Calculated properties

With PBEsol on HSE06 geometries, we obtain for La on Zr's site in HfZrO4 (Pc) (polar orthorhombic phase, Hf and Zr in alternate (001) planes, charge +2, spin 3/2, about C1 symmetry) (remark: a lower, rearranged state exists; the ground state is unsure; the defect's images may have set the spin's place) a net spin on all the Hf atoms of -0.03 electrons, a net spin on all the La atoms of 0.05 electrons, a net spin on all the O atoms of 3.02 electrons and a net spin on all the Zr atoms of -0.04 electrons.
With HSE06 hybrid DFT, we obtain for a Ti_{Hf} center in monoclinic hafnium oxide (#14) (charge +1, spin 1/2, about C1 symmetry) a net spin on all the Hf atoms of -0.03 electrons, a net spin on all the O atoms of 1.06 electrons and a net spin on all the Ti atoms of -0.03 electrons.
Calculations on a V_{O} center in hafnium silicate (#141) (charge +1, spin 1/2, about Cs symmetry) with PBEsol on HSE06 geometries (remark: this charge is never the stable one) yield a net spin on all the Hf atoms of 0.14 electrons, a net spin on all the O atoms of 0.36 electrons and a net spin on all the Si atoms of 0.50 electrons.
Calculations on Hf on Si's site next to interstitial O in α-quartz SiO2 (P3221) (charge -1, spin 1/2, about C1 symmetry) with HSE06 hybrid DFT yield a net spin on all the Hf atoms of -0.02 electrons, a net spin on all the O atoms of 1.03 electrons and a net spin on all the Si atoms of -0.01 electrons.